Simulation summary

Compound & Space group & System & Theory & Remark & Result & measured \\
\hline
PbZn$_4$Se$_5$ & I4/mmm & - & MACE-MPA-0 (machine-learned potential) & - & lowest optical phonon frequency at Γ (imaginary shown as negative) -93.45 cm⁻¹ & - \\
Cu$_4$As$_6$N$_{12}$O & I$\bar{4}$3m & at 6 GPa & r²SCAN & - & average volume per atom 12.3 Å3/atom & - \\
PdNb2O6 & C2/m & on the lattice of CuNb2O6 & HSE06 & doubtful: a missing or small moment may come from starting with too little spin, or none & theoretical electronic band gap 1.87 eV & - \\
C$_{17}$H$_{15}$NO$_4$ & P1 & biaxial ε$_∥$ = -2%, (001) plane & r2SCAN+D3(BJ) & - & direction-averaged in-plane stress σ$_{ip}$ (positive for tension) -0.272 GPa & - \\
CaMgTi$_4$O$_{10}$ & Amm2 & ε_[001] = -0.5%, uniaxial & HSE06 & - & average volume per atom 13.9 Å3/atom & - \\
Ru$_2$CoSi & F$\bar{4}$3m & - & MACE-MPA-0 (machine-learned potential) & - & average volume per atom 12.8 Å3/atom & - \\
CoGeO$_3$ (cobalt metagermanate) & R32 & - & rigid-ion Morse (force field) & - & C44 81.55 GPa; Hill-averaged Poisson ratio 0.291; aggregate compressional wave velocity V$_P$ 7.124 km/s; shear sound speed (polycrystalline) 3.870 km/s; Debye temperature derived from elastic moduli 600.3 K & - \\
Cs$_4$TaNb$_3$N$_8$ & P$\bar{4}$ & - & MACE-MPA-0 (machine-learned potential) & - & E$_f$ -0.86 eV atom⁻¹ & - \\
C$_7$H$_3$IN$_4$ & P2$_1$ & at 1.5 GPa & r2SCAN+D3(BJ) & doubtful & electron effective mass m* 4.47 m0 & - \\
infinite-layer CaCuO$_2$ & - & +3.6% [001]/[100] shear strain & HSE06 & - & theoretical electronic band gap 0.00 eV & unstrained CaCuO2 (P4/mmm): band gap 1.5 eV \\
wurtzite magnesium telluride & - & - & HSE06 & - & theoretical minimum vertical band gap 3.278 eV & band gap 3.49 eV (β, wurtzite, direct) \\
Ru6Al5Sn & Cmmm & - & PET-MAD-S 1.6 (machine-learned potential) & without LO-TO splitting & maximum zone-center phonon frequency (no LO-TO splitting) 347 cm⁻¹ & - \\